DFT-PBEsol gives ZrTiGe2O8 (Immm) (at 5 GPa) a lowest zone-centre optic mode frequency (negative when imaginary) of 35.11 cm⁻¹.

DFT-r2SCAN gives pyrochlore cadmium pyroniobate a lowest zone-centre optic mode frequency (negative when imaginary) of -99.78 cm⁻¹, a mean clamped-ion dielectric constant of 5.833, a direction-averaged n(0) of 2.415 and an optical birefringence (extraordinary minus ordinary) of 0.000.

DFT-PBEsol gives GeZrSnO6 (Cm) a harmonic average of the effective mass of holes over crystal directions of 3.834 m_0, a modulus of rigidity (Hill average) of 56.28 GPa, an aggregate Young's modulus Y (VRH) of 149.9 GPa, a maximum phonon frequency at Γ (simulation cell) of 767.2 cm⁻¹, a Poisson's ratio (Hill) of 0.332 and a polycrystalline longitudinal sound velocity of 6.250 km/s.

PET-OMat-S (machine-learned potential) predicts that Mg3ZnO4 (P3m1) has a cell volume per atom of 12.3 Å^3/atom.